compound	space group	case	functional	remark	result
AlAg₂NaF₆	Fm3̄m	pressurized to 6 GPa	PBEsol+D3(BJ)	doubtful	hole effective mass (harmonic mean over directions) 3.150 m₀
Cd3Zn4SSe6	Cm	+0.75% uniaxial strain along [010]	DFT-PBEsol	-	hole effective mass (harmonic mean over directions) 0.206 m₀; energy difference ΔE with respect to the unstrained lattice 0.212 meV/atom; uniaxial stress σ (positive in tension) 0.457 GPa
BSe	R3̄m	pressurized to 3 GPa	TASK	-	hole effective mass (harmonic mean over directions) 0.449 m₀
TiCs₂ClBr₅	I4mm	-	DFT (LDA)	doubtful	hole effective mass (harmonic mean over directions) 1.253 m₀
C₆H₄ClNO	P2₁	(100) in-plane biaxial strain of +2%, no out-of-plane cell relaxation	r2SCAN+D3(BJ)	doubtful	hole effective mass (harmonic mean over directions) 3.547 m₀
InNaCs₂ClF₅	I4mm	-	DFT-r2SCAN	doubtful	hole effective mass (harmonic mean over directions) 1.243 m₀
C₅H₉Cl₄Hg₂NO₂	P1	-	r2SCAN+D3(BJ)	doubtful	hole effective mass (harmonic mean over directions) 6.623 m₀
RbIBr₂	R3̄m	+2.4% [0001] uniaxial strain, lateral dimensions fixed	DFT (LDA)	-	hole effective mass (harmonic mean over directions) 1.665 m₀; energy difference ΔE with respect to the unstrained lattice 1.611 meV/atom; uniaxial stress σ (positive in tension) 0.460 GPa
ordered Sn₀.₅Si₁.₅O₃	R3̄	-	rev-vdW-DF2	-	hole effective mass (harmonic mean over directions) 0.509 m₀; total energy with respect to the R3 configuration with 46% unlike-atom pairs 20.76 meV/atom
In2Al4PSb5	Cm	-	DFT-PBEsol	-	hole effective mass (harmonic mean over directions) 0.122 m₀
ordered SrSn₀.₅Ge₀.₅P₂	I4̄	-	AM05	-	hole effective mass (harmonic mean over directions) 0.297 m₀
CSe₂	P4₂/mnm	strained +1.5% in shear between [110] and [001]	rVV10	doubtful	hole effective mass (harmonic mean over directions) 0.951 m₀
NaS2TaO7	Cmcm	-	rev-vdW-DF2	-	hole effective mass (harmonic mean over directions) 1.201 m₀; median photon energy of the optical transitions 7.175 eV
Hf3ZrO8	P-1	-	DFT-r2SCAN	-	hole effective mass (harmonic mean over directions) 1.087 m₀; energy difference ΔE with respect to the Pm ordered configuration -0.177 meV/atom
Sr₂SiS₄	P2₁/m	-	DFT-HSE06	doubtful	hole effective mass (harmonic mean over directions) 0.914 m₀
WSnBa₂S₆	Pmn2₁	-	DFT-r2SCAN	-	hole effective mass (harmonic mean over directions) 0.901 m₀